Calculated properties

## fluorinated α-Al2O3(0001), with 15.3 bridging F per nm², recoil ejection of O from the surface, kick along the outward normal to the O atom, which has 4 O-Al bonds to the surface and lies 2.07 Å below the highest atom, 1.37 nm² cell at 0 K, one trajectory after a recoil of 23.24 eV
r2SCAN molecular dynamics results
surface-normal KE of O (t = 3.28 fs): 20.50 eV
surface-normal KE of O (t = 6.98 fs): 13.19 eV
surface-normal KE of O (t = 11.73 fs): 5.72 eV
surface-normal KE of O (t = 19.69 fs): 2.34 eV
surface-normal KE of O (t = 29.88 fs): 1.41 eV
surface-normal KE of O (t = 43.42 fs): 0.94 eV

## fluorinated monoclinic ZrO2(001), with 7.5 bridging F per nm², recoil ejection of O from the surface, T = 0 K, cell area A = 1.07 nm², E_recoil = 10.43 eV, outward and ⊥ surface, O bound to 2 substrate Zr atoms, height −0.22 Å relative to the topmost atom, single trajectory
r2SCAN molecular dynamics results
surface-normal KE of O (t = 4.94 fs): 8.61 eV
surface-normal KE of O (t = 10.75 fs): 5.32 eV
surface-normal KE of O (t = 16.94 fs): 3.45 eV
surface-normal KE of O (t = 25.94 fs): 2.32 eV
surface-normal KE of O (t = 36.87 fs): 1.53 eV
surface-normal KE of O (t = 49.99 fs): 1.07 eV